According to HSE06, NiLaSrO4 [I4mm] has a density of states within about 0.4 eV of the Fermi level of 0.091 states/eV per atom, a spin polarisation near the Fermi level of 100 % and a largest spin moment on one atom of 1.204 μB.

According to PBEsol, a Sn_V center in mcbirneyite (V2Cu3O8) (on 1 of 4 sublattice sites) (remark: doubtful: the moment doesn't fit the electron count, so bands are partly filled on this k-mesh) has a density of states within about 0.4 eV of the Fermi level of 0.324 states/eV per atom, a spin polarisation near the Fermi level of -5.15 %, a net spin moment of the cell of 2.783 μB and a largest spin moment on one atom of 0.510 μB.

At the HSE06 level, an As_Se (q = 0) center (site 1 of 2) in AuY4AsSe2 [P2/m] (supercell of 32 atoms) shows a density of states within about 0.4 eV of the Fermi level of 0.456 states/eV per atom.

At the PBEsol level, a V_Al (q = 0) center in AlRh4La2Ge3 [P-4m2] (supercell of 40 atoms) shows a density of states within about 0.4 eV of the Fermi level of 0.627 states/eV per atom.

According to r²SCAN, MnSe (11-20) [P6_3/mmc] (t_film = 9.4 Å) (remark: not the ground state) has a density of states within about 0.4 eV of the Fermi level of 0.480 states/eV per atom, a spin polarisation near the Fermi level of 21.03 % and a largest spin moment on one atom of 4.123 μB.

At the r2SCAN+rVV10 level, a Si_Ga center in Ga2AuSe4 [P-42m] (on 1 of 8 sublattice sites) shows a density of states within about 0.4 eV of the Fermi level of 0.408 states/eV per atom.

According to LDA, Tl3Ca [Pm-3m] has a density of states within about 0.4 eV of the Fermi level of 0.543 states/eV per atom.

At the r2SCAN+SOC level, an As_Si center (site 2 of 3) in NiPt3La2Si4 [C222] (on 1 of 12 sublattice sites) shows a density of states within about 0.4 eV of the Fermi level of 0.503 states/eV per atom.

At the r2SCAN+D3(BJ) level, a Pd_Pt (q = 0) center in AgPdPtMg [Pmmm] (supercell of 32 atoms) shows a density of states within about 0.4 eV of the Fermi level of 0.351 states/eV per atom.

According to optPBE-vdW, GaMgPd4Y6 [I4/mmm] has a density of states within about 0.4 eV of the Fermi level of 0.705 states/eV per atom and an energy of mixing from Y3Pd2Mg and Y3Pd2Ga in the P4/mmm structure of 1.01 meV/atom.

At the r²SCAN level, an In_Mg (q = 0) center in In3NiRh2Mg3 [P-62m] (supercell of 27 atoms) shows a density of states within about 0.4 eV of the Fermi level of 0.437 states/eV per atom.

According to LDA, Co3FeMg2 [R-3m] has a density of states within about 0.4 eV of the Fermi level of 1.212 states/eV per atom, a spin polarisation near the Fermi level of -36.77 % and a largest spin moment on one atom of 1.940 μB.

According to r2SCAN+D3(BJ), a Br_Se center (site 4 of 4) in Pt5SSe4Te5 [P3m1] (on 1 of 12 sublattice sites) has a density of states within about 0.4 eV of the Fermi level of 0.372 states/eV per atom.

According to HSE06, a N_i (q = 0) center in GaBaSbF [P4/nmm] (supercell of 32 atoms) (remark: doubtful) has a density of states within about 0.4 eV of the Fermi level of 0.141 states/eV per atom.

At the SCAN level, Al4W3 [I4/mmm] shows a density of states within about 0.4 eV of the Fermi level of 0.598 states/eV per atom.

According to PBEsol, a Sb_V center in L12 Ir3V (on 1 of 8 sublattice sites) has a density of states within about 0.4 eV of the Fermi level of 0.627 states/eV per atom.

At the r²SCAN level, AlTi8C4 [C2/m] shows a density of states within about 0.4 eV of the Fermi level of 0.564 states/eV per atom.

At the HSE06 level, a neutral Ti-on-Pd antisite (5-fold site) in Sr2TiPd3As4 [P-4m2] (40-atom cell) shows a density of states within about 0.4 eV of the Fermi level of 0.367 states/eV per atom.

At the r2SCAN+SOC level, a Zn_W (q = 0) center in Al2ZnW [I-4m2] (supercell of 36 atoms) shows a density of states within about 0.4 eV of the Fermi level of 0.192 states/eV per atom.

At the PBEsol level, an As_Si center (site 1 of 5) in Mo4VSi10 [I4/mmm] (10% As doping) shows a density of states within about 0.4 eV of the Fermi level of 0.181 states/eV per atom.

According to PBEsol, a neutral Ge vacancy (site 4 of 8) in TaMo2RuGe8 [Pm] (24-atom cell) has a density of states within about 0.4 eV of the Fermi level of 0.436 states/eV per atom.

According to PBEsol, a Mg_Mn center in L12 Pt3Mn [Pm-3m] (on 1 of 8 sublattice sites) has a density of states within about 0.4 eV of the Fermi level of 0.823 states/eV per atom, a spin polarisation near the Fermi level of 32.28 %, a net spin moment of the cell of 28.6 μB and a largest spin moment on one atom of 3.743 μB.

At the optB88-vdW level, ZrSe2 [C2/m] shows a density of states within about 0.4 eV of the Fermi level of 0.259 states/eV per atom.

At the PBEsol level, Mn substituting for Cu in YCuBC [P4/nmm] (1 in 8) shows a density of states within about 0.4 eV of the Fermi level of 0.297 states/eV per atom.